Computed values

When a freestanding ZnO thin film with (0001) orientation and 7 cation layers derived from the wurtzite structure (P63mc) (2×2 periodicity with 2 × (OH⁻ on the positive-polarization face + H⁺ on the negative-polarization face), Mg_Zn doping of 1 per 36 Å² cell in the outermost cation layer at the positive-polarization face) is calculated with one-shot HSE06 on r2SCAN+rVV10 orbitals and geometries (remark: not checked against measurements), the solution energy (taking up rock-salt MgO and giving off wurtzite ZnO) is -0.077 eV per Mg.